{"formula": "gas-phase reaction Pt(CO)3(NMe3) → Pt(CO)3 + NMe3", "xc": "PBE0-D3(BJ)", "initial-state Pt-N bond length for the ligand that is lost [Å]": 2.542, "total Mayer-Wiberg bond order to the leaving ligand": 0.08, "k_rel (relaxed force constant) of the bond undergoing dissociation [N/m]": 23, "Bader charge of the leaving ligand in the reactant [e]": 0.12, "electronic dissociation energy to frozen fragments [kJ mol⁻¹]": 56}